First-principles data

PBEsol ΔSCF on r²SCAN+rVV10 geometries run on bare C54-TiSi2(001), Si atom (in SiH3; bonded to 3 H, and to 2 Si and 2 Ti of the surface) of reacted Si2H6 (split into 2 × SiH3 (on Si and Ti)), coverage 0.64 per nm² (remark: not checked against measurements; the thin slab distorts; the surface is metastable, as it has a lower form; other products may be lower) finished: Si 2p3/2 binding energy shift with respect to Si bound to 3 H and another Si in gaseous Si₂H₆ (adsorbate-free surface's work function added) = -2.56 eV
rev-vdW-DF2 run on Mo(NH)(OH)* decomposition to MoO(NH)* + H* over Mo/N-terminated β-Mo₂N(001) (remark: this method puts whole depositions too far uphill) finished: Δ_rE for separately adsorbed species = -0.61 eV
scalar-relativistic r²SCAN run on isolated neutral C–Ne atom pair, lowest electronic state found, spin-unrestricted finished: net unpaired electron count at an internuclear distance of 0.35 Å = 2, net unpaired electron count at an internuclear distance of 0.4 Å = 2, net unpaired electron count at an internuclear distance of 0.45 Å = 2, net unpaired electron count at an internuclear distance of 0.5 Å = 2, net unpaired electron count at an internuclear distance of 0.6 Å = 2, net unpaired electron count at an internuclear distance of 0.7 Å = 2
ωB97X-D3(BJ) run on gaseous TaH2F3⁺, doublet, rearranged, cation of: trifluorodihydridotantalum finished: Hirshfeld charge of the tantalum atom = 1.18 e, lowest net atomic charge on H from Hirshfeld population analysis = 0.08 e, most positive H net atomic charge by Hirshfeld partitioning = 0.10 e, Hirshfeld net atomic charge on each fluorine = -0.11 e, integrated spin density on the Ta atom (Hirshfeld partitioning) = 0.91, lowest spin population on an individual hydrogen atom from Hirshfeld analysis = 0.02
PBE0-D3(BJ) on r²SCAN+rVV10 geometries run on PSG with a cation fraction P/(P + Si) of 1/9 (model Si₃₂P₄O₇₄), reaction P-O + H2 → P-H + H-O of one molecule with one P-O bond, at the bond with the lowest transition state found (remark: barely checked against measurements; the glass is a bond-switching model; probably about 0.2 eV too low, to judge by coupled cluster on molecules; a higher saddle may lie on the way; the H passes by way of another atom) finished: activation energy relative to the molecule's lowest-energy state next to the bond = 2.06 eV
PBEsol (partly with r²SCAN force constants) + T-matrix and Boltzmann transport run on indium gallium zinc oxide [R3m], P_O center, ordered model, (3 Ga + 1 Zn)-coordinated O site, charge -1, no free-carrier scattering, 1e20 defects/cm³ (remark: the same calculation in r2SCAN missed its lab check on dopants that give free carriers; the defect's scattering is probably a little low; the real, disordered material conducts heat much less well) finished: phonon thermal conductivity normal to the c-axis at 300 K = 16.9 W/m·K, c-axis lattice thermal conductivity κ_L at 300 K = 13.9 W/m·K
harmonic transition-state theory on r²SCAN+rVV10//rev-vdW-DF2 run on decomposition of surface-bound C₂H₄ to 2 surface-bound CH₂ fragments on aluminum/nickel-terminated NiAl(110) (remark: the same calculation in rev-vdW-DF2 missed its lab check on barriers) finished: lg(k_fwd/s⁻¹) at 200 °C = -0.1, lg(k_fwd/s⁻¹) at 300 °C = 2.1, lg(k_fwd/s⁻¹) at 400 °C = 3.7, 300 °C reverse rate constant per site at unit coverages, log10(k/s⁻¹) = 9.2, log10 of the reactive uptake coefficient per gas-surface collision at T = 300 °C = -8.6
hybrid DFT (HSE06) run on 4H-SiC [P63mc], O on C's site next to interstitial H, 4H polytype, charge 0, spin 1/2, on the quasi-cubic site of C, about C1 symmetry, nucleus: O with 2 Si at 1.64 to 1.65 Å, part of the defect, 2.61 Å from the atom with the most spin (remark: this charge is never the stable one) finished: smallest-magnitude principal value of the ¹⁷O hyperfine tensor = -13.7 MHz, oxygen-17 hyperfine interaction tensor eigenvalue with the middle absolute value = -14.9 MHz, principal component of A(¹⁷O) with the largest absolute value = -36.9 MHz, core-polarization contribution to the ¹⁷O isotropic hyperfine coupling constant = 6.03 MHz
DFT (r2SCAN) run on cubic STO [Pm3̄m], Pᵢ center finished: Bader charge of the P atom in charge state +5 = 3.85 e, Bader charge of the P atom in charge state +3 = 2.34 e, Bader charge of the P atom in charge state -1 = 0.05 e
B2GP-PLYP-D3(BJ)//ωB97X-D3(BJ) run on the gas-phase ion-pair formation e⁻ + TaF4(NH2) → TaF3(NH2)⁺ + F⁻ + e⁻ (remark: not checked against measurements) finished: thermochemical reaction threshold ΔE(0 K) = 9.65 eV
r²SCAN+rVV10 run on a free-standing (001) film of 6 cation layers cut from monoclinic (P21/c) HfO2, with 2 × (O replaced by NH) on each face per 26 Å² cell (remark: not checked against measurements) finished: specific surface energy (mean of both faces, relative to the crystal and free NH3 and H2O at 0 K) = 3.27 J m⁻², relative energy (references: monoclinic P21/c bulk, free NH₃ and free H₂O, 0 K) = 896.8 meV per cation, substitution energy relative to the clean slab, per O replaced by NH, with NH₃ as reactant and H₂O as by-product (negative if exothermic) = 1.018 eV
r²SCAN ΔSCF on r²SCAN+rVV10 geometries run on clean InP(110), surface In atom (bonded to 3 P, and to O of the adsorbate; 0.5 Å below the adsorbate-free surface's top heavy atom) beside intact adsorbed acetylacetone (enol), coverage 0.68 per nm² (remark: its lab check passed, but had no case like this; its calibration, in a metal, may not carry over) finished: E_B(In 3d5/2) (adsorbate-free surface E_vac = 0, calibrated to one experimental line) = 449.38 eV
HSE06 ΔSCF on r²SCAN geometries run on zinc-blende GaAs [F-43m], O on As's site, charge +1, atom: As with 4 Ga at 2.39 to 2.48 Å, 4.5 Å from the defect (remark: such values missed their lab check; one k-point can split like atoms by about 0.3 eV) finished: As 3d BE shift vs. pristine crystal = 0.38 eV
PBE0-D3(BJ)//ωB97X-D3(BJ) run on InI + O⁻ channel of DEA to gaseous InOI (remark: not checked against measurements) finished: thermochemical reaction threshold ΔE(0 K) = 0.84 eV
DFT-PBEsol run on Σ9 (114)[1-10] symmetric tilt grain boundary in bcc Mo, pulled along its normal at 0 K with the lateral lattice held, 36-site bicrystal 4.5 Å across at its narrowest with boundaries 14 Å apart, 520 eV cutoff, strain counted from the clean bicrystal's length, tension positive (remark: not fully relaxed) finished: axial stress at an applied strain of 14.25% = 17.3 GPa, axial stress at an applied strain of 15% = 14.3 GPa
scalar-relativistic CCSD(T) run on an isolated pair of neutral Rh and La atoms, lowest electronic state found, relative to the separate atoms (remark: not checked against measurements; less sure, as one determinant describes the pair poorly) finished: interatomic potential energy U(r) at r = 0.8 Å = 677.1 eV, interatomic potential energy U(r) at r = 1.5 Å = 16.54 eV, interatomic potential energy U(r) at r = 1.6 Å = 7.130 eV, interatomic potential energy U(r) at r = 1.8 Å = -2.219 eV, interatomic potential energy U(r) at r = 2 Å = -5.289 eV